Calculated properties

a mean-field microkinetic model on r²SCAN+rVV10//rev-vdW-DF2 (worse than guessing on published processes) predicts that thermal atomic layer deposition of PtSi from sequential PtCl2(CO)2 and SiH2Cl2 pulses on the silicon-terminated PtSi(011) surface (lattice parameters b < a < c) (doses: 10 Pa for 2 s then 100 Pa for 10 s, with 5 s purges) (remark: this model missed its lab check; growth from the precursor alone may be false; the model has no sink for the precursor's carbon, so any that stays limits growth; some by-products' volatility is assumed; saturation is unsure, as dense layers rebuild the surface; self-limited growth, off the film's composition) has a net Pt deposition per ALD cycle at 300 °C of 0.28 atoms/nm² and a net Si deposition per ALD cycle at 300 °C of 0.14 atoms/nm².